crystal & space group & case & measured & method & remark & result \\
\hline
IrPd2 & I4/mmm & on the lattice of CoPd2 & - & WC & - & DOS within ~0.2 eV of E$_{F}$ 1.573 states/eV per atom; mean Fermi speed 3.583 10⁵ m/s \\
tetragonal Hf$_{2}$MnCdC & P4/mmm & - & - & HSE06 & doubtful: a missing or small moment may come from starting with too little spin, or none & DOS within ~0.4 eV of E$_{F}$ 0.339 states/eV per atom \\
hexagonal Mn$_{3}$PbGe$_{2}$ & P6/mmm & - & - & PBEsol+DMFT & - & largest local d moment surviving at long times in the paramagnet 1.962 μ_B; instantaneous d-shell moment (maximum over sites) 2.615 μ_B \\
ZnHg4Se2Te3 & I-4m2 & +1% biaxial strain in the (001) plane & - & Stillinger-Weber (force field) & - & E$_{strain}$ 1.078 meV atom⁻¹; mean in-plane stress (negative in compression) 0.569 GPa \\
tetragonal Ca$_{2}$HfO$_{4}$ & I4/mmm & - & - & B3PW91 & - & atomic volume 14.1 Å^3/atom \\
CdPbO3 & R-3 & on the lattice of CdSnO3 & - & HSE06 & - & calculated minimum direct band gap 1.529 eV \\
rhombohedral Zr$_{3}$TaV$_{8}$ & R3m & - & - & SevenNet-0 (machine-learned potential) & without LO-TO splitting & highest optical phonon frequency at Γ 174 cm-1 \\
cubic Ba$_{2}$PdS & Fd$\bar{3}$m & - & - & HSE06 & - & ΔE vs. R$\bar{3}$m order 1.015 meV atom⁻¹ \\
D019 V$_{3}$Sn & P6$_{3}$/mmc & - & - & LDA & - & DOS within ~0.2 eV of E$_{F}$ 1.409 states/eV per atom \\
trigonal Al$_{3}$B$_{5}$N$_{5}$P$_{3}$ & P3m1 & - & - & MACE-MPA-0 (machine-learned potential) & doubtful: it includes the strain energy of another functional's geometry & E$_{f}$ -0.27 eV per atom \\
trigonal PdAuCu$_{3}$In & P3m1 & - & - & r2SCAN & - & lattice parameter a 4.343 Å; lattice parameter c 5.340 Å; ρ 11.59 g cm⁻³; average nearest-neighbour interatomic distance 2.620 Å \\
trigonal VHfS$_{2}$Se$_{2}$ & P$\bar{3}$m1 & - & - & LDA & - & calculated band gap E$_{g}$ 0.00 eV \\
rhombohedral Sc$_{4}$PtNi$_{2}$Ge & R$\bar{3}$m & - & - & MACE-MPA-0 (machine-learned potential) & - & atomic volume 17.1 Å^3/atom \\
trigonal WCrSi$_{3}$C$_{5}$ & P3m1 & - & - & GAM & - & magnetic moment per atom 0.19 μB per atom \\
tetragonal Ta$_{2}$B & I4/mcm & - & - & r2SCAN & doubtful: two programs disagree under PBEsol & optical constant n at 589 nm 3.780; k (589 nm) 2.675; k (193 nm) 2.036 \\
L12 Ni$_{3}$In & - & - & - & PET-OMat-S (machine-learned potential) & - & atomic volume 13.0 Å^3/atom \\
Ag12Al5Zn & P-62m & - & - & r2SCAN & - & DOS within ~0.4 eV of E$_{F}$ 0.200 states/eV per atom \\
MoPt3 & P63/mmc & on the lattice of MoNi3 & - & PBEsol & - & average nearest-neighbour interatomic distance 2.483 Å; average of the 12 shortest interatomic distances from the Pt site 2.534 Å \\
nickeline (NiAs) & P6$_{3}$/mmc & - & - & PBEsol & - & lowest zone-centre optic mode frequency (negative when imaginary) 114.0 cm-1 \\
monoclinic Ba$_{2}$Ru$_{3}$O$_{8}$ & C2/m & -2.4% biaxial strain in the (001) plane & - & r2SCAN & - & atomic volume 14.5 Å^3/atom \\
orthorhombic Au$_{2}$SnBi & Amm2 & - & - & r2SCAN & doubtful & DOS within ~0.4 eV of E$_{F}$ 0.388 states/eV per atom \\
cubic Rb$_{2}$MgMnF$_{6}$ & Fm$\bar{3}$m & spins alternating (111) planes & - & HSE06 & - & maximum local spin moment 4.647 μ_B \\
cubic Fe$_{6}$AlSnC$_{2}$ & Fm$\bar{3}$m & - & - & r2SCAN+rVV10 & - & magnetic moment per atom 1.13 μB per atom \\
monoclinic C$_{18}$H$_{8}$N$_{4}$O$_{2}$ & C2/m & at 1.5 GPa & - & SG4 & doubtful & electron band mass 1.44 m₀ \\
kesterite CZGeS & - & uniaxial [110] strain of -3% & unstrained Cu2ZnGeS4 (kesterite, I-4): band gap = 1.85 eV (direct) & LDA & - & calculated band gap E$_{g}$ 0.71 eV \\
HgZn7S7Se & P3m1 & - & - & PBEsol & - & lowest photon energy hν with α ≥ 10 μm⁻¹ 2.934 eV; reflectance at 589 nm 24.29 %; optical constant n at 589 nm 2.918; k (589 nm) 0.252; optical constant n at 193 nm 2.209; k (193 nm) 2.186 \\
trigonal Yb$_{2}$H$_{3}$Br & P$\bar{3}$m1 & - & - & SevenNet-0 (machine-learned potential) & - & elastic stiffness coefficient c$_{44}$ 30.62 GPa; Hill-averaged Poisson ratio 0.211; longitudinal sound velocity v$_{l}$ (polycrystalline) 3.047 km s⁻¹; transverse sound velocity v$_{t}$ of the polycrystalline aggregate 1.844 km s⁻¹; elastic Debye temperature θ$_{D}$ 246.3 K \\
tetragonal Ti$_{3}$Ni$_{2}$Al & P4/mmm & - & - & HSE06 & - & DOS within ~0.2 eV of E$_{F}$ 0.682 states/eV per atom \\
tetragonal In$_{4}$Al$_{2}$Sb$_{3}$As$_{3}$ & P$\bar{4}$m2 & +2.4% biaxial strain in the (001) plane & - & PET-OMat-S (machine-learned potential) & - & atomic volume 31.4 Å^3/atom \\
rhombohedral Mg$_{2}$In$_{3}$ & R$\bar{3}$m & -3% biaxial strain in the (11-20) plane & - & r2SCAN & - & lattice parameter c 34.60 Å; ρ 5.592 g cm⁻³; average nearest-neighbour interatomic distance 2.984 Å; shortest bond length from In to its first coordination sphere 2.980 Å; longest In–X distance (X = first-shell neighbor) 3.547 Å; strain component in the direction normal to (11$\bar{2}$0) 4.421 % \\
monoclinic CdBH$_{5}$ & C2/c & -1.5% biaxial strain in the (001) plane & - & SOGGA & - & electron band mass 0.57 m₀ \\
tetragonal NbGe$_{2}$ & I4/mmm & -0.75% biaxial strain in the (001) plane & - & r2SCAN & - & strain component in the direction normal to (001) 0.327 % \\